Calculated properties

Crystal; Space group; System; Theory; Remark; Result
o'-P2O5(100) slab; -; -; r2SCAN+rVV10; -; ionization potential (IP) 9.92 eV
intermetallic LiEr3In4; P4/mmm; -; r2SCAN+rVV10; -; enthalpy of formation -0.55 eV/atom
Cu2PdTe6; P-31m; -; DFT-HSE06; -; calculated band gap 0.00 eV
PbSb2O6-type CaSb2O6; -; -; DFT-HSE06; -; "calculated smallest valence-to-conduction band separation at the same k-point 5.24 eV; ρ 5.23 g/cm³"
Bi4Te3Se3; R3m; -; DFT-HSE06; -; calculated band gap 0.63 eV
VMn3P4 (vanadium manganese phosphide); Pm; (101) slab; PET-MAD, on structures that it relaxed and DFT didn't; on the second side of (101), with the saddle 0.52 eV below the gas; activation energy for dissociative chemisorption of H2(g) (ML potential energies and geometries) 0.00 eV
Lu2SI2; P-3m1; -; r2SCAN+rVV10; -; average volume per atom 27.7 Å³ per atom
full-Heusler Co2FeGa(110) slab; -; -; RPBE; on (110), next to Co, Fe and Ga; RPBE dissociative adsorption energy of N2 (adjacent fragments) 0.25 eV
SrAg2SnS4 (strontium silver tin sulfide); I222; -; DFT-HSE06; -; "calculated smallest valence-to-conduction band separation at the same k-point 2.01 eV; calculated Eg^SOC 1.14 eV; ρ 4.69 g/cm³; E_hull (compound itself excluded from the hull) 1 meV atom⁻¹"
intermetallic TaBeGa(31-1) slab; C2/m; -; DFT-r2SCAN; -; work function 4.57 eV
CaTiSb2 (calcium titanium antimonide); R-3m; -; r2SCAN+rVV10; -; enthalpy of formation -0.81 eV/atom
ScHf4C3N2; R-3m; -; DFT-r2SCAN; -; bulk modulus B 244 GPa